| Compound | Symmetry | Case | Theory | Result |
|---|---|---|---|---|
| SrZnSbF | P4/nmm, no. 129 | (102) surface plane, outermost layer ZnF, subsurface Sb | r²SCAN | outer atoms move out from slab middle (Zn) -0.35 Å; outer atoms move out from slab middle (F) -0.15 Å |
| Ir6Sn5B2 | P-62m | (10-10) surface, ending in Sn over Sn and 2 Ir | r²SCAN | outer atoms move out from slab middle (Sn) 0.26 Å |
| Sc3SnC | Pm-3m, no. 221 | (111) surface plane, outermost layer a half-occupied layer of C, subsurface Sc3Sn | r²SCAN | outer atoms move out from slab middle (C) -0.31 Å |
| CuV2O6 | P-1, no. 2 | (011) surface plane, outermost layer O, subsurface V | r²SCAN | outer atoms move out from slab middle (O) -0.17 Å |
| Ge(TeO3)2 | P21/c, no. 14 | (010) surface plane, outermost layer O, subsurface O, TeO and Ge | r²SCAN | outer atoms move out from slab middle (O) 0.39 Å |
| NaCl-type NaBr | - | (110) surface plane, outermost layer a half-occupied layer of NaBr, subsurface NaBr | r2SCAN+rVV10 | outer atoms move out from slab middle (Na) -0.20 Å; outer atoms move out from slab middle (Br) 0.01 Å |
| Ti2MnGa | P4/mmm, no. 123 | (101) surface plane, outermost layer a half-occupied layer of Mn, subsurface Ti | r²SCAN | outer atoms move out from slab middle (Mn) -0.34 Å |
| La2Pd2Bi | P4/mbm, no. 127 | (201) surface plane, outermost layer Pd, subsurface La | r2SCAN+rVV10 | outer atoms move out from slab middle (Pd) -0.38 Å |
| BaAl2Si3O4N4 | Cmc21 | (110) surface, ending in Ba over N | r²SCAN | outer atoms move out from slab middle (Ba) -0.57 Å |
| BaAg2SnSe4 | I222, no. 23 | (010) surface plane, outermost layer 2 Se, subsurface BaAg2Sn | r2SCAN+rVV10 | outer atoms move out from slab middle (Se) 0.10 Å |
| Ni2Ge3O8 | C2/m | (001) surface, ending in half a plane of Ge over O | r2SCAN+U | outer atoms move out from slab middle (Ge) -1.54 Å |
| B1 CrN | - | (111) surface plane, outermost layer a half-occupied layer of Cr, subsurface N | r²SCAN | outer atoms move out from slab middle (Cr) -0.33 Å |
| La2MgPd2 | P4/mbm | (100) surface, ending in half a plane of Mg over Pd | r²SCAN | outer atoms move out from slab middle (Mg) -0.24 Å |
| Li8PtO6 | R-3 | (10-11) surface, ending in Li over O | r²SCAN | outer atoms move out from slab middle (Li) 0.09 Å |
| Y2MnS4 | Cmc21, no. 36 | (130) surface plane, outermost layer S, subsurface Y and S | r²SCAN | outer atoms move out from slab middle (S) 0.14 Å |
| CaMgNi4 | F-43m, no. 216 | (110) surface plane, outermost layer a half-occupied layer of Ni, subsurface CaMgNi2 | r²SCAN | outer atoms move out from slab middle (Ni) -0.22 Å |